We ran r²SCAN on NiRh₂ in Pnma and found that its ΔE_f is 0.04 eV per atom.
We ran r²SCAN+U on O₈V₃Zn in Iba2 and found that its ΔE_f is -2.27 eV per atom.
We ran HSE06+D3 on Li3BS3 in Pnma and found that its ΔE_f is -1.17 eV per atom.
We ran r²SCAN on BaNaNb₂O₆ in P4/mmm and found that its ΔE_f is -2.93 eV per atom.
We ran r²SCAN on Na2CrO4 in Cmcm and found that its ΔE_f is -2.06 eV per atom. In the lab, it shows a formation enthalpy of -1336 kJ/mol (rhombic, 298 K).
We ran PBEsol on Ti2NbSn in Fm-3m and found that its ΔE_f is -0.30 eV per atom.
When DyO₆SbTi in P312 is calculated with r²SCAN, the ΔE_f is -2.85 eV per atom.
We ran r²SCAN+rVV10 on Ge₂InLiO₆ in C2/c and found that its ΔE_f is -1.96 eV per atom.
When Zn₂Zr in P6₃/mmc is calculated with r²SCAN, the ΔE_f is -0.37 eV per atom. When Zn2Zr (Fd-3m) is measured, the formation enthalpy is -148 kJ/mol (298 K).
When F₃Li₄ in R-3m is calculated with r²SCAN+rVV10, the ΔE_f is -2.69 eV per atom.
We ran r²SCANh on β-zinc molybdate and found that its ΔE_f is -1.97 eV per atom. In experiments on ZnMoO4 (P-1), the formation enthalpy is -1139.7 kJ/mol, or -1.9687 eV/atom.
We ran r²SCAN+rVV10 on zinc-blende GaN in F-43m and found that its ΔE_f is -0.71 eV per atom. In the lab, GaN (P63mc) shows a formation enthalpy of -37.7 kcal/mol (N2 equilibrium pressure).
When Pd5Pt2 in C2/m is calculated with PBEsol, the ΔE_f is -0.02 eV per atom.
We ran r²SCAN+rVV10 on HgIn₆Te₄ in P-1 and found that its ΔE_f is -0.23 eV per atom.
We ran r²SCAN+U on Fe₅Na₁₇O₁₆ in Cm and found that its ΔE_f is -1.66 eV per atom.
When Ag₂HgSSe₃Si in Pmn2₁ is calculated with HSE06, the ΔE_f is -0.40 eV per atom.
When Nb₂Se in P4/nmm is calculated with vdW-DF3-opt2, the ΔE_f is -0.54 eV per atom.
We ran r²SCAN on Ag₅Li₅Mg₂ in C2/m and found that its ΔE_f is -0.16 eV per atom.
When Cr2F5 in C2/c is calculated with r²SCAN+U+rVV10, the ΔE_f is -2.88 eV per atom.
We ran r²SCAN on RuIr3O8 in Immm and found that its ΔE_f is -1.02 eV per atom.
When GaS₂ in P-1 is calculated with HSE06, the ΔE_f is -0.55 eV per atom.
We ran r²SCAN+rVV10 on AgBiP₂S₆ in P-1 and found that its ΔE_f is -0.35 eV per atom.
When Cu2Ga2SeS3 in C2 is calculated with r²SCAN, the ΔE_f is -0.67 eV per atom.
We ran r²SCAN on La₂Ni₄Si₃Zn in P-4m2 and found that its ΔE_f is -0.68 eV per atom.
When Ti(CO₃)₂ (titanium(IV) carbonate) in P2₁/c is calculated with r²SCAN, the ΔE_f is -1.97 eV per atom.
When La₃MgN in Pm-3m is calculated with r²SCAN, the ΔE_f is -0.71 eV per atom.
When B₂BiFeO₆ in R-3 is calculated with r²SCAN+U, the ΔE_f is -2.13 eV per atom.
When O₁₂Sn₅Sr₃ in Ia-3d is calculated with r²SCAN, the ΔE_f is -2.13 eV per atom.
When CuSb₂Sm in P4/nmm is calculated with r²SCAN, the ΔE_f is -0.76 eV per atom.
We ran HSE06 on pyrochlore yttrium hafnate and found that its ΔE_f is -3.67 eV per atom.
We ran HSE06 on Ge₃La₆N₂ in I4/mmm and found that its ΔE_f is -1.07 eV per atom.
We ran r²SCAN+rVV10 on Pb₂PoTe in R-3m and found that its ΔE_f is -0.41 eV per atom.